1. Ga₈P₅Sb₃ (No. 6), neutral phosphorus-on-gallium antisite defect (site 7 of 8), 32-atom cell, from the pure elements: PBEsol E_form 1.47 eV
2. θ-aluminum(III) oxide(100) surface, 11.5 Å film: MACE-MPA-0 (machine-learned potential) surface formation energy 0.63 J m⁻²; vs measured: Al2O3 (phase not stated): mean surface energy = 0.905 J/m² (face)
3. Nb₃B₂ (No. 127), titanium at the niobium position (6-fold site), 1 in 18: mBEEF N(E) within ~0.4 eV of EF 0.332 states/eV per atom
4. CuIrGeS4 (Imma), Si substituting for Ge, 1 in 4: r²SCAN substitution energy -0.86 eV